{"compound": "gaseous BH3", "system": "name: borane", "method": "ωB97X-D3(BJ)", "zero-point energy [eV]": 0.716}
{"compound": "gaseous WF2Cl3⁻", "system": "triplet, anion of: trichlorodifluorotungsten", "method": "ωB97X-D3(BJ)", "zero-point energy [eV]": 0.209, "lowest harmonic wavenumber [cm-1]": 96, "highest harmonic wavenumber [cm-1]": 658}
{"compound": "gaseous AsMe2(SMe)⁺", "system": "doublet, cation of: (methanethiolato)dimethylarsine", "method": "ωB97X-D3(BJ)", "zero-point energy [eV]": 3.111}
{"compound": "gaseous W(CO)4(SMe2)", "system": "name: tetracarbonyl(dimethyl sulfide)tungsten", "method": "ωB97X-D3(BJ)", "zero-point energy [eV]": 3.043}
{"compound": "gaseous SrH2⁺", "system": "doublet, rearranged, cation of: strontium dihydride", "method": "ωB97X-D3(BJ)", "zero-point energy [eV]": 0.314}
{"compound": "gaseous MoO(OEt)⁻", "system": "triplet, anion of: ethoxooxomolybdenum", "method": "ωB97X-D3(BJ)", "zero-point energy [eV]": 1.969}
{"compound": "gaseous ReS⁺", "system": "quintet, cation of: rhenium monosulfide", "method": "ωB97X-D3(BJ)", "zero-point energy [eV]": 0.032, "harmonic wavenumber [cm-1]": 511}
{"compound": "gaseous ReS3", "system": "name: rhenium trisulfide", "method": "ωB97X-D3(BJ)", "zero-point energy [eV]": 0.136}
{"compound": "gaseous LiCp", "system": "name: (cyclopentadienyl)lithium", "method": "ωB97X-D3(BJ)", "zero-point energy [eV]": 2.320}
{"compound": "gaseous AlMe(SiMe3)⁺", "system": "singlet, cation of: methyl(trimethylsilyl)aluminium", "method": "ωB97X-D3(BJ)", "zero-point energy [eV]": 4.026}
{"compound": "gaseous GeHCl2⁻", "system": "singlet, anion of: dichlorogermyl radical", "method": "ωB97X-D3(BJ)", "zero-point energy [eV]": 0.245}
{"compound": "gaseous IrCp(C2H4)2⁺", "system": "doublet, cation of: (cyclopentadienyl)bis(ethylene)iridium", "method": "ωB97X-D3(BJ)", "zero-point energy [eV]": 5.337}
{"compound": "gaseous TeBr4⁺", "system": "doublet, cation of: tellurium tetrabromide", "method": "ωB97X-D3(BJ)", "zero-point energy [eV]": 0.084, "lowest harmonic wavenumber [cm-1]": 50, "highest harmonic wavenumber [cm-1]": 307}
{"compound": "gaseous Pd(CO)2⁻", "system": "doublet, anion of: dicarbonylpalladium", "method": "ωB97X-D3(BJ)", "zero-point energy [eV]": 0.379, "lowest harmonic wavenumber [cm-1]": 49, "highest harmonic wavenumber [cm-1]": 1976}
{"compound": "gaseous InMeI⁻", "system": "singlet, anion of: iodo(methyl)indium", "method": "ωB97X-D3(BJ)", "zero-point energy [eV]": 0.932, "lowest harmonic wavenumber [cm-1]": 97, "highest harmonic wavenumber [cm-1]": 3096}
{"compound": "gaseous IrClBr3⁻", "system": "triplet, anion of: tribromochloroiridium", "method": "ωB97X-D3(BJ)", "zero-point energy [eV]": 0.098, "lowest harmonic wavenumber [cm-1]": 5, "highest harmonic wavenumber [cm-1]": 358}
{"compound": "gaseous In(allyl)", "system": "name: (allyl)indium", "method": "ωB97X-D3(BJ)", "remark": "a structure keeps a stray imaginary mode", "zero-point energy [eV]": 1.859}
{"compound": "gaseous ReO2(NH2)⁻", "system": "doublet, anion of: amidodioxorhenium", "method": "ωB97X-D3(BJ)", "zero-point energy [eV]": 0.811, "lowest harmonic wavenumber [cm-1]": 114, "highest harmonic wavenumber [cm-1]": 3664}
{"compound": "gaseous RuCp", "system": "name: (cyclopentadienyl)ruthenium", "method": "ωB97X-D3(BJ)", "zero-point energy [eV]": 2.238}
{"compound": "gaseous YH⁻", "system": "doublet, anion of: yttrium monohydride", "method": "ωB97X-D3(BJ)", "zero-point energy [eV]": 0.063, "harmonic wavenumber [cm-1]": 1016}
{"compound": "gaseous Co(CO)2(NO)(NH3)⁺", "system": "doublet, cation of: amminedicarbonyl(nitrosyl)cobalt", "method": "ωB97X-D3(BJ)", "zero-point energy [eV]": 1.664}
{"compound": "gaseous Ru(tBu-dad)⁺", "system": "doublet, cation of: (1,4-di-tert-butyl-1,4-diazabutadiene)ruthenium", "method": "ωB97X-D3(BJ)", "zero-point energy [eV]": 7.912}
{"compound": "gaseous PdBr⁻", "system": "singlet, anion of: palladium monobromide", "method": "ωB97X-D3(BJ)", "zero-point energy [eV]": 0.012, "harmonic wavenumber [cm-1]": 186}
{"compound": "gaseous SiF4(py)⁺", "system": "doublet, in loosely held pieces, cation of: tetrafluoro(pyridine)silicon", "method": "ωB97X-D3(BJ)", "zero-point energy [eV]": 2.749}